First-principles data

Crystal & Space group & System & Functional & Result \\
\hline
Zr7Ir2Te2 & No. 44 & nonmagnetic calculation & r²SCAN & formation energy -0.79 eV/atom \\
Y3Sb2Se & No. 71 & - & r2SCAN+rVV10 & shear modulus 44 GPa; Young's modulus 110 GPa \\
Sc3IrO6 & No. 148 & F_{i} & r2SCAN, against HSE06's band edges & defect's acceptor level, above the valence-band top 0.82 eV; defect's deepest level, from the nearer band edge 0.82 eV \\
Co2Mn3O8 & Pmn21 & - & r²SCAN & shear modulus 69 GPa; Young's modulus 181 GPa \\